Q: What does DFT-HSE06 give for a (001) surface slab of RhPtPd₄ (slab thickness of about 13 Å, indexed in the ordered cell, Pd atoms nearest the surface replaced with Ni) (remark: doubtful)?
A: The workfunction is 4.55 eV.

Q: What does DFT-r2SCAN give for a (100)-oriented surface of BaNi₃P₂ (C2/m) (t_film = 6.6 Å)?
A: The workfunction is 2.39 eV.

Task: estimate the DFT-HSE06 result for a (110)-oriented surface of FePt₅ (P4/mmm) (t_film = 5.8 Å).
Answer: workfunction 5.37 eV

Q: What does DFT-r2SCAN give for a (0001)-oriented surface of Mn₃Fe (P6₃/mmc) (t_film = 11.7 Å)?
A: The workfunction is 5.02 eV.

Q: What does DFT-PBEsol give for the (10-10) surface of TiPdIn (P63/mmc) (4.0 Å film)?
A: The workfunction is 4.59 eV.

Q: What does DFT-r2SCAN give for a (100)-oriented surface of WMoC (Pca2₁) (t_film = 9.0 Å)?
A: The workfunction is 4.29 eV.

Task: estimate the DFT-PBEsol result for a (101̄0)-oriented surface of IrCo (P3̄m1) (t_film = 9.2 Å).
Answer: workfunction 5.28 eV

Q: What does HISS give for a sheet of WSnS2Se2 (Cm) (1 layer) (remark: doubtful)?
A: The workfunction is 6.12 eV.

Task: estimate the DFT-PBEsol result for a (110)-oriented surface of UAu₂Al₂ (Cmme) (t_film = 4.3 Å) (remark: not the ground state).
Answer: workfunction 4.22 eV

As measured, Au (phase not stated) has a work function of 5.1 eV (typical value, very clean surface).
Q: What does DFT-r2SCAN give for a (112̄0)-oriented surface of hcp Au (t_film = 8.5 Å) (remark: doubtful)?
A: The workfunction is 4.98 eV.

Q: What does vdW-DF-cx give for a (110)-oriented surface of RhNiCuZn (F4̄3m) (t_film = 8.2 Å) (remark: doubtful)?
A: The workfunction is 4.77 eV.

Task: estimate the DFT-HSE06 result for a (110) surface slab of TiRuRhZn (≈9 Å thick, Rh → Ag substitution at the outermost Rh sites).
Answer: workfunction 4.69 eV

Task: estimate the DFT-r2SCAN result for the (100) surface of HfWSi (Pnma) (10.3 Å film).
Answer: workfunction 3.40 eV

Task: estimate the DFT (LDA) result for a (112̄0)-oriented surface of Sc₂SeS (P6₃/mmc) (t_film = 5.5 Å).
Answer: workfunction 3.34 eV

Task: estimate the DFT (LDA) result for the (110) surface of Fe5Pt4Pd (P4/mmm) (7.6 Å film).
Answer: workfunction 4.91 eV

Task: estimate the DFT-r2SCAN result for a Cd substitutional on Sb in a sheet of Bi₄Sb₂SeTe₈ (substitution level 1/4) (remark: doubtful).
Answer: workfunction 5.39 eV